Calculations on skutterudite EuRu4P12 with r2SCAN yield an electric field gradient V_zz at Eu of 0.00 ×10²¹ V/m², an electric field gradient V_zz at Ru of 8.66 ×10²¹ V/m², an EFG asymmetry parameter η at the Ru site of 0.00, a magnitude of C_Q(Ru) of 96.3 MHz, a highest NQR transition frequency for Ru of 28.9 MHz and an electric field gradient V_zz at P of -5.05 ×10²¹ V/m². With r²SCAN+rVV10, we obtain for CsGaS2-mC16 a magnitude of C_Q(Ga) of 6.32 MHz, a highest NQR transition frequency for Ga of 3.17 MHz, an electric field gradient V_zz at S of -9.76 ×10²¹ V/m², an EFG asymmetry parameter η at the S site of 0.39, a magnitude of C_Q(S) of 16.4 MHz and a highest NQR transition frequency for S of 8.39 MHz. With r2SCAN, we obtain for rhombohedral Sr3Pt7In2 [R-3m] a 5d-projected electron count per Pt site in the occupied bands of 9.2, an occupied Pt 5d band center relative to the Fermi level of -3.09 eV, a 5s-projected electron count per In site in the occupied bands of 1.2, an occupied In 5s band center relative to the Fermi level of -6.42 eV, a 5p-projected electron count per In site in the occupied bands of 2.3 and an occupied In 5p band center relative to the Fermi level of -3.94 eV. Calculations on tetragonal Sc2TaIr9 [P4/mmm] with r2SCAN yield an electric field gradient V_zz at Sc of 0.42 ×10²¹ V/m², an EFG asymmetry parameter η at the Sc site of 0.00, a magnitude of C_Q(Sc) of 2.26 MHz, a highest NQR transition frequency for Sc of 0.484 MHz, an electric field gradient V_zz at Ta of -3.27 ×10²¹ V/m² and an EFG asymmetry parameter η at the Ta site of 0.00. With r2SCAN, we obtain for tetragonal ZrCu6Si2 [P4/mmm] an ω_p of 4.85 eV, a root-mean-square Fermi velocity of 5.73 ×10⁵ m/s, a product of resistivity and mean free path of 13.1 ×10⁻¹⁶ Ω m², a minimum plasma frequency of 4.79 eV, an ω_p,max of 4.97 eV and a ρλ product along the best axis of 12.4 ×10⁻¹⁶ Ω m². Calculations on CsTlHgSe2 [P2/c] with r²SCAN+rVV10 yield an enthalpy of formation of -0.69 eV atom⁻¹. With r2SCAN, we obtain for rhombohedral Sc2AgZn16 [R3m] (remark: metallic, and in good metals electrons carry most of the heat) a bulk-to-shear modulus ratio of 1.88, a P-wave velocity V_P of 4.85 km s⁻¹, a transverse wave speed c_T of 2.70 km s⁻¹, a mean sound speed of 3.01 km s⁻¹, a Debye temperature θ_D of 363 K and a glass limit of κ_lat of 0.94 W/mK. Calculations on hexagonal Ba5Al5Si [P-6m2] with r2SCAN yield an enthalpy of formation of -0.33 eV atom⁻¹.